DFT results

With HSE06, we obtain for interstitial O atom in the vicinity of the a-Al2O3/a-InGaZn4O7 interface (distance to interface 1 = 4.4 Å, in a-Al2O3, CN(Al) = 3 at q = +2, CN(Al) = 4 at q = -2) (remark: one site in one model; shallow levels aren't counted; includes a wider rearrangement of the stack; the defect moves or rebonds away from this site; its depth differs with its charge) a stable charge with the Fermi level at the VBM of amorphous InGaZn4O7 of 2 e and a stable charge with the Fermi level at the CBM of amorphous InGaZn4O7 of -2 e.